Simulation summary

Task: estimate the r²SCAN+rVV10 result for the reaction SiHCl2* → SiHCl* + Cl* (decomposition of an adsorbed fragment; the group's Cl moves to a surface Si atom that is three or more bonds from its site, and its Si atom bonds to a surface Si atom that is two bonds from its site) at the two atoms of one dimer (Si-SiHCl2 and Si-H) on otherwise clean Si0.5Ge0.5(001)-2×1, strained to the lattice of Si (−2.0%) (2.36 nm² cell) (remark: a state with two lone dangling bonds may have a lower, spin-polarized form; one random arrangement of the alloy).
Answer: zero-point correction to the reaction energy 0.01 eV

Task: estimate the r²SCAN+rVV10 result for the reaction MoF6 → MoF5* + F* (dissociative adsorption) on Pt(111) surface, no adsorbates or surface termination groups (1.07 nm² cell) (remark: its electronic state is in doubt).
Answer: zero-point correction to the reaction energy (from the separated reactants to the product) -0.02 eV

Q: What does r²SCAN+rVV10 give for the reaction Sn-O-H* + SiMe3(NMe2) → Sn-O-SiMe3* + HNMe2 (next cycle's ligand exchange; following O-H* + SnCl4 → O-SnCl3* + HCl and then O-SnCl3* + H2O → O-SnCl2(OH)* + HCl and then O-SnCl2(OH)* + H2O → O-SnCl(OH)2* + HCl and then O-SnCl(OH)2* + H2O → O-Sn(OH)3* + HCl; the grafted Sn is bonded to one O and one OH of the surface) on α-cristobalite SiO2(101) with 4.9 single silanols per nm² (1.63 nm² cell) (remark: the reference surface relaxed to a lower form; the starting fragment isn't quite the equation's)?
A: The zero-point correction to the reaction energy (from the separated reactants to the separated products) is 0.02 eV.

Q: What does r²SCAN+rVV10 give for the etch step (*N)2(*NH)Ti(NH2) + HF(g) → (*N)2(*NH)TiF + NH3(g) (HF replacing NH2; Ti in place of the reacting Si atom) on β-Si3N4(0001) with NH2 and NH coverages of 6.0 and 6.0 nm⁻² (1.50 nm² cell)?
A: The zero-point correction to the reaction energy (from the separated reactants to the separated products) is 0.07 eV.

Task: estimate the r²SCAN+rVV10 result for the etch step (*Ge)2(*GeH)Ge• + Cl2(g) → (*Ge)2(*GeH)GeCl + Cl(g) (the dangling bond taking Cl from Cl2) on hydrogen-passivated Ge(100)-2×1 surface with one hydrogen atom on each dimer atom (1.28 nm² cell) (remark: other bonds change too; without the halogen atom's spin-orbit coupling).
Answer: zero-point correction to the reaction energy (from the separated reactants to the separated products) 0.00 eV

Q: What does r²SCAN+rVV10 give for the reaction O-H* + O-Sn(NMe2)3* → (O)2Sn(NMe2)2* + HNMe2 (later ligand exchange; following O-H* + Sn(NMe2)4 → O-Sn(NMe2)3* + HNMe2; the grafted Sn is bonded to one O of the surface) on Si(100)-(2×1), with one OH and one H on each dimer, and every OH on the same side of the row (1.18 nm² cell) (remark: may be largely strain)?
A: The zero-point correction to the reaction energy (to the separated products) is 0.01 eV.

Task: estimate the r²SCAN+rVV10 result for the reaction W-O + HCl → W-Cl + H-O of one molecule with one W-O bond in a-WO3 (at one 1.76 Å bond picked for a low product, with the attacked W bonded to 5 O, and the leaving O to 2 W at an angle of 126° to the bond) (remark: a learned potential made the glass; its cells are open ones, with large voids; the molecule splits at another bond first).
Answer: zero-point correction to the reaction energy (from the free gas and the empty glass) 0.15 eV

Q: What does r²SCAN+rVV10 give for the reaction Sn-O + HCl → Sn-Cl + H-O of one molecule with one Sn-O bond in a-SnO2 (at one 2.22 Å bond picked as typical, with the attacked Sn bonded to 7 O, and the leaving O to 3 Sn at angles of 113° and 139° to the bond) (remark: a learned potential made the glass; other bonds change too; the molecule falls apart with no barrier; the attacked bond doesn't fully break)?
A: The zero-point correction to the reaction energy (from the free gas and the empty glass) is 0.19 eV.

Task: estimate the r²SCAN+rVV10 result for the reaction H(g) + H* → H2(g) (abstraction by a radical) at a surface Sn atom next to Ge on H-passivated Ge(001)-(2×1) (2.56 nm² cell).
Answer: zero-point correction to the reaction energy (from the separated reactants to the separated products) 0.10 eV

Q: What does r²SCAN+rVV10 give for the reaction P-O + HBr → P-Br + H-O of one molecule with one P-O bond in borophosphosilicate glass (BPSG) with 3 B and 2 P atoms per 14 Si atoms (Si28B6P4O75 cell) (at one 1.58 Å bond picked as typical, with the attacked P bonded to 4 O, and the leaving O to 1 B and 1 P at an angle of 140° to the bond) (remark: the glass is a bond-switching model; other bonds change too)?
A: The zero-point correction to the reaction energy (from the free gas and the empty glass) is 0.15 eV.

Q: What does r²SCAN+rVV10 give for the reaction Ga-O + H2 → Ga-H + H-O of one molecule with one Ga-O bond in a-Ga2O3 (at one 1.87 Å bond picked as typical, with the attacked Ga bonded to 4 O, and the leaving O to 3 Ga at angles of 111° and 121° to the bond) (remark: a learned potential made the glass; other bonds change too; reducing the cations instead may be far more favourable)?
A: The zero-point correction to the reaction energy (from the free gas and the empty glass) is 0.24 eV.

Q: What does r²SCAN+rVV10 give for the reaction Ge-Se + H2 → Ge-H + H-Se of one molecule with one Ge-Se bond in a-GeSe (at one 2.48 Å bond picked for a low transition state, with the attacked Ge bonded to 2 Se and 2 Ge, and the leaving Se to 2 Ge at an angle of 86° to the bond) (remark: a learned potential made the glass; other bonds change too)?
A: The zero-point correction to the reaction energy (from the free gas and the empty glass) is 0.13 eV.